Calculations on the band of the symmetric C-H stretch of CH3 bonded to O (2 modes per cell) at the reacting site after the step N-H* + Si(nPr)(OMe)3 → N-Si(nPr)(OMe)2* + MeOH on (0001) surface of β-Si3N4 bearing 6.0 NH2 and 6.0 NH per square nanometer (computational cell 1.5 nm² in area) with r2SCAN+rVV10 (remark: not checked against measurements; the product may have lower forms) yield a surface-normal component of the infrared intensity per cell of 32 km/mol.
With r2SCAN + T-matrix, we obtain for Zn on C's site in 3C-SiC (space group F-43m) (charge +1, 3 unpaired electrons) (remark: not checked against measurements; the defect's scattering is probably a little low; a charged defect's resonance can depend on the cell's size; leaves out scattering by the defect's spin or reorientation) a lowest resonant phonon-scattering frequency, sharp or broad, from the scattering phase shifts of 4.2 THz.
Calculations on Ta_2 cluster on the bare buckled-dimer Ge(100) surface in its p(2×2) cell (putative ground state, reactive adsorption included) with r2SCAN+rVV10 (remark: an atom lies within the surface; the lowest form lies wholly beneath the top layer; it reacts with the surface, and a lower structure may well be missing) yield a minimum Ta-Ta interatomic distance in the cluster of 3.48 Å, a net spin magnetisation of the cluster by Hirshfeld partitioning of 0.1 μ_B and a cluster adhesion energy referenced to the unrelaxed gas-phase cluster in its supported shape (positive means bound) of 13.00 eV.
With r2SCAN-D4//ωB97X-D3(BJ), we obtain for the gas-phase proton-transfer reaction GaH(C2H5)2 + H2 → GaH2(C2H5) + C2H6 a ΔrH(298 K) of -28.4 kJ mol⁻¹.
With harmonic transition-state theory on r2SCAN+rVV10//rev-vdW-DF2, we obtain for the reaction CoCp(CO)2* → CoCp(CO)* + CO* on Si-terminated CoSi2(111) precovered with 8.1 H per nm² (slab area 1.49 × 10⁻¹⁴ cm² per cell) (remark: the same calculation in rev-vdW-DF2 missed its lab check on clean surfaces' barriers; the layer has a lower arrangement that the search missed; may be too fast, as any rise to the separated fragments isn't counted) a log10(k1/s⁻¹), forward step, T = 200 °C of 6.0, a log10(k1/s⁻¹), forward step, T = 300 °C of 7.1, a log10(k1/s⁻¹), forward step, T = 400 °C of 7.8 and a log10 of the reactive sticking probability at 300 °C, assuming no blocking by the layer of -0.5.
With harmonic transition-state theory on rev-vdW-DF2, we obtain for the reaction chd* → cyclo[CH2CHCHCHCHCH]* + H* on Ir(111) precovered with 2.9 CH2CHCH2 per nm² (1.03 nm² cell, chd: 1,3-cyclohexadiene) (remark: this method missed its lab check on clean surfaces' barriers; the layer rearranges into a higher form than its reference, and a lower one may exist; may be too fast, as any rise to the separated fragments isn't counted) a log10(k1/s⁻¹), forward step, T = 200 °C of 7.2, a log10(k1/s⁻¹), forward step, T = 300 °C of 8.2 and a log10(k1/s⁻¹), forward step, T = 400 °C of 9.0.
With LAK ΔSCF on r2SCAN geometries, we obtain for an O atom (bonded to 1 Mg at 2.06 Å and 3 Zr at 2.10 to 2.30 Å; bonded to the added Mg; 4.4 Å into the monoclinic ZrO2(010) from the electrode's outer plane) at Mg on Zr's site (3.2 Å into the monoclinic ZrO2(010) from the electrode's outer plane) in a stack of TiN(001)/m-ZrO2(010)/TiN(001) stack with 5.5 extra O atoms per nm² (remark: atoms' shifts narrowly missed their lab check; one small model of the interface; includes a wider rearrangement of the stack; the shift's zero is unsure by a few tenths of an eV) an O 1s core-level shift relative to the mean binding energy 3 to 5.5 Å from the metal in defect-free monoclinic ZrO2(010) of 0.16 eV.
Calculations on gaseous Cr(OAc)3 (name: tris(acetato)chromium) with binary-encounter-Bethe (BEB) theory on G0W0 levels//ωB97X-D3(BJ) (remark: not checked against measurements) yield a total electron-impact ionization cross section at 12 eV of 0.319 Å², a total electron-impact ionization cross section at 15 eV of 2.16 Å², a total electron-impact ionization cross section at 20 eV of 7.25 Å², a total electron-impact ionization cross section at 30 eV of 15.6 Å², a total electron-impact ionization cross section at 50 eV of 23.7 Å² and a total electron-impact ionization cross section at 70 eV of 26.3 Å².
Calculations on SeCl(NiPr2)⁺ → SeCl⁺ + NiPr2 (gas phase) with ωB97M-V//ωB97X-D3(BJ) (remark: not checked against measurements; the ion is at best metastable) yield a reaction energy for dissociation at 0 K of 3.79 eV.
With DFT (r2SCAN), we obtain for a manganese interstitial in B4C (space group Cm, No. 8) a distance between Mn and its nearest neighbor B in the +2 charge state of 2.04 Å, a distance between Mn and its nearest neighbor B in the +1 charge state of 2.02 Å, a distance between Mn and its nearest neighbor B in the -1 charge state of 1.90 Å and a distance between Mn and its nearest neighbor B in the -2 charge state of 1.93 Å.
With rev-vdW-DF2, we obtain for the band of the Si-N stretch of NH2 bonded to Si (3 modes per cell) at the reacting site before the step N-H* + SiMe3(NMe2) → N-SiMe3* + HNMe2 on (2×1)-reconstructed Si(100) surface with each dimer capped by one NH2 and one H and all NH2 on the same side of the row (computational cell 1.2 nm² in area) an average bond length for the stretching mode of 1.758 Å.
Calculations on chromium replacing zirconium in monoclinic ZrO2 (space group P2_1/c, No. 14) (charge +1, spin 1/2, about C1 symmetry, nucleus: O with 1 Cr at 2.04 Å and 3 Zr at 2.19 to 2.34 Å, 2.04 Å from the atom with the most spin) with r2SCAN on HSE06 geometries (remark: in a test radical the isotropic part was over 25% off the all-electron value) yield a ¹⁷O Fermi contact term of -1.20 MHz and a uniaxial hyperfine constant b of the oxygen-17 nucleus (A∥ = a + 2b) of 3.40 MHz.